Simulation summary

Calculations on GeSi2C3 (space group Imm2) with rSCAN (remark: doubtful: it includes the strain energy of another functional's geometry) yield a ΔH$_{f}$ of 0.50 eV per atom. With r²SCAN, we obtain for rock-salt lead selenide (at 1 GPa) an a-axis length of 6.141 Å, a mass density of 8.209 g/cm³, a nearest-neighbor distance averaged over all atoms of 3.070 Å, a shortest Pb nearest-neighbour distance of 3.070 Å, a distance from Pb to its farthest first-shell neighbor of 3.070 Å and a volume change of -1.825 %. In the lab, PbSe (Fm-3m) at ambient pressure shows a = 6.147 Å (300 K) and a density of 8.1 g/cm³ (300 K). Calculations on zinc-blende indium antimonide (space group F$\bar{4}$3m, No. 216) (-1.2% uniaxial strain along [111]) with GGA-PBE yield a strain energy E$_{s}$ of 0.967 meV/atom and a stress along the uniaxial loading direction (positive for tension) of -0.720 GPa. With GGA-PBEsol, we obtain for orthorhombic vanadium pentoxide (space group Pmmn, No. 59) (-0.5% biaxial strain in the (100) plane) an effective mass of electrons of 2.67 m_e. With GFN1-xTB (tight binding), we obtain for SnSi5Ge6 (space group Cm) a cell volume per atom of 23.8 Å³/atom. Calculations on calcium lanthanum sulfide (space group I$\bar{4}$2d, No. 122) (-2% biaxial strain in the (001) plane) with vdW-DF2 yield an effective mass of electrons of 0.56 m_e. Calculations on S (space group P3221) with GGA-PBEsol yield an elastic tensor component C$_{33}$ of 120.3 GPa, an elastic tensor component C$_{44}$ of 7.25 GPa and a Poisson's ratio (Hill) of 0.255. Measurements on S (amorphous, glassy) find a Poisson's ratio of 0.379 (273 K). With LDA, we obtain for silica (space group P6$_{2}$22, No. 180) a ΔH$_{f}$ of -3.08 eV per atom. In experiments on SiO2 (crII), the formation enthalpy is -910.7 kJ/mol (298.15 K).